First-principles data

According to r2SCAN+rVV10, SiH(NMe2)3 adsorbed on bare α-quartz SiO2(0001), closed by siloxane bridges (0.70 intact molecules per nm²) has a shortest nonbonded H···Si distance between adsorbate H and surface Si of 3.03 Å and a maximum change in Si–N bond length upon adsorption of 0.013 Å. At the r2SCAN+rVV10 level, Pt(MeCp)Me3 adsorbed on Si(100)-(2×1), with one F on each dimer atom (0.85 intact molecules per nm²) shows a shortest nonbonded H···Si distance between adsorbate H and surface Si of 2.95 Å and a maximum change in Pt–C bond length upon adsorption of -0.019 Å. At the r2SCAN+rVV10 level, Pt(MeCp)Me3 adsorbed on amorphous Si3N4 with 4.3 NH2 and 4.3 NH per nm² (0.86 intact molecules per nm²) (remark: one small patch, and a learned potential made the glass; the surface is metastable, as it has a lower form) shows a shortest nonbonded H···Si distance between adsorbate H and surface Si of 2.90 Å and a maximum change in Pt–C bond length upon adsorption of -0.020 Å.